VAg2 [Cmcm, No. 63] by DFT (PBEsol) -> enthalpy of formation 0.34 eV per atom
In7GaSe5S3 [P3m1], at 1.5 GPa by PBEsol+D3(BJ) -> calculated energy gap 0.49 eV
W5Ni [Cmmm, No. 65] by EAM (force field) -> cell volume per atom 15.4 Å^3/atom
Cd3Hg2ZnSe6 [P3m1, No. 156] by DFT (r2SCAN) -> minimum optical phonon frequency ω_min at the Γ point (imaginary modes negative) 13.86 1/cm
Zn2GeSiN4 [I-42m] by DFT (r2SCAN) -> cell volume per atom 10.7 Å^3/atom
orthorhombic tin monosulfide [Pnma, No. 62] by LAK -> effective mass of electrons 0.30 m₀ [lab value: electron mass 0.45 m_e (density-of-states, approximate)]
GeSiC [I-4m2, No. 119] by DFT (r2SCAN) -> lattice constant a 3.383 Å, c 14.66 Å, calculated density 4.462 g cm⁻³, mean NN distance 2.033 Å, shortest bond length from C to its first coordination sphere 1.973 Å, first-shell C bond distance (max.) 2.030 Å
Sr4Au3Sb [I4/mmm, No. 139] by DFT (r2SCAN) -> lattice constant a 5.500 Å, c 15.43 Å, calculated density 7.564 g cm⁻³, mean NN distance 3.313 Å, shortest bond length from Sb to its first coordination sphere 3.382 Å, first-shell Sb bond distance (max.) 3.382 Å
Nb2VN3 [Cm, No. 8] by DFT (PBEsol) -> calculated energy gap 0.00 eV
Sn4TeS7 [P3m1, No. 156] by rVV10 -> effective mass of electrons 0.41 m₀
Zr6O2N [P-31m, No. 162], using the Zr6C2N cell parameters by DFT (r2SCAN) -> mean NN distance 2.327 Å, mean distance between the oxygen site and the 6 closest atoms 2.354 Å
Ba3GeAlSn2 [Imm2] by HISS -> calculated energy gap 0.00 eV
ZnSn2O5 [C2/c, No. 15], using the ZnGe2O5 cell parameters by hybrid DFT (HSE06) -> calculated energy gap 3.38 eV
LuScNb2Si2 [P4mm, No. 99] by DFT (r2SCAN) -> cell volume per atom 19.2 Å^3/atom
Y4O4IBr3 [I4mm, No. 107] by MVS -> calculated energy gap 5.15 eV
Li3NpSe4 [Fmmm, No. 69] by DFT (PBEsol) -> cell volume per atom 20.5 Å^3/atom